| Crystal | Symmetry | System | Functional | Remark | Result |
|---|---|---|---|---|---|
| AuCuFe2O4 | P-6m2 | +2.4% biaxial strain in the (0001) plane, other dimensions held | PET-OMat-S (machine-learned potential) | - | energy relative to the unstrained cell 11.30 meV/atom; mean in-plane stress, positive in tension 5.769 GPa |
| Na2Hg2CaBi2 | R-3m | +2% biaxial strain in the (0001) plane, other dimensions held | DFT-r2SCAN | - | mean distance to the nearest neighbour 3.241 Å; shortest distance from Bi to its first shell of neighbours 3.154 Å; longest distance from Bi to its first shell of neighbours 3.684 Å |
| UPdBi2 | P4/nmm, #129 | - | PET-OMat-S (machine-learned potential) | - | volume 25.3 Å³ per atom |
| BaMoCl6 | R-3, #148 | - | DFT-PBEsol | - | volume 27.6 Å³ per atom |
| Rb2CdGeTe4 | I-42m, #121 | with the lattice vectors of Cs2CdGeTe4 | GW (G0W0@PBEsol) | - | computed band gap 1.94 eV |
| Ca2Al2Te5 | P-3m1 | +1.6% biaxial strain in the (0001) plane | DFT (LDA) | doubtful: the gap is so narrow that the bands may be crossed or inverted | computed smallest direct gap 0.074 eV |
| Ge3Se2Te | P3m1, #156 | - | optB88-vdW | - | formation energy -0.25 eV per atom |
| Au4Sc4TeSe7 | Pm, #6 | - | DFT-PBEsol | - | density 6.694 g/cm³; mean distance to the nearest neighbour 2.492 Å; lattice constant a 7.095 Å; lattice constant b 8.285 Å; lattice constant c 7.389 Å; β of the conventional cell 109.7 ° |
| Y3FeMg5 | P-62m | - | DFT-PBEsol | not the ground state | elastic constant C44 39.47 GPa; Poisson's ratio (Hill average) 0.330; longitudinal speed of sound in a polycrystal 4.542 km/s; transverse speed of sound in a polycrystal 2.287 km/s; elastic Debye temperature 264.4 K |
| NaGaTe2 | I4/mcm, #140 | - | PET-MAD-S 1.6 (machine-learned potential) | - | elastic constant C44 12.00 GPa; Poisson's ratio (Hill average) 0.312 |
| Sc3Ni2Hg | P4/mmm, #123 | - | DFT-PBEsol | - | bulk modulus 107 GPa |
| FeRhNi2 | P4/mmm, #123 | - | v2-sregTM | - | net magnetic moment 1.30 μB per atom |